ordered Mg0.5Hg0.5S in C2/m by r²SCAN -> electron effective mass 0.46 m_0
TaRh3 in P63/mmc, lattice fixed to that of WRh3 by HSE06 -> calculated VBM–CBM gap 0.00 eV
ordered Sn0.4Si0.4Ge0.2 in R3m by GGA-PBEsol -> calculated VBM–CBM gap 0.00 eV
Ca2Pd3Sb in R-3m by MACE-MPA-0 (machine-learned potential) -> lowest zone-center optical phonon frequency (negative if imaginary) 61.87 1/cm
HfPtCu2 in P4/mmm by BEEF-vdW -> cell volume per atom 15.7 Å³ per atom
Al3Ga2Sb2As3 in Cm, -1% biaxial strain in the (001) plane by GGA-PBEsol -> cell volume per atom 24.7 Å³ per atom
half-Heusler MgCuSb in F-43m, on the lattice of MgRhSb by HSE06 -> electronic density of states near the Fermi level (within about 0.2 eV) 0.088 states/eV per atom
Pt3B in P6322 by r²SCAN -> cell volume per atom 13.7 Å³ per atom
BaGa2S2Te2 in Cccm by r2SCAN+D3(BJ)-ATM -> mean high-frequency relative permittivity 5.823, n∞ (orientational average) 2.413
V4GaGeC2 in P-6m2 by HSE12 -> single-crystal elastic constant C33 336.2 GPa, single-crystal elastic constant C44 185.8 GPa, polycrystalline Poisson's ratio ν (Hill average) 0.250, longitudinal wave speed cL in a polycrystal 7.489 km s⁻¹, shear sound speed (polycrystalline) 4.325 km s⁻¹, ΘD (elastic) 634.3 K
KGeP in P3m1 by QSGW -> calculated smallest direct gap 1.913 eV
ordered Ga0.25Al0.75N in P-4m2, under biaxial strain of +1% in the (100) plane by r²SCAN -> isotropic average of the lattice thermal conductivity tensor at 300 K 116.7 W/m-K, κL (⊥ c, 300 K) 140.2 W/m-K, c-axis κ_lat at 300 K 69.56 W/m-K, κl,avg (300 K, no isotope scattering) 120.9 W/m-K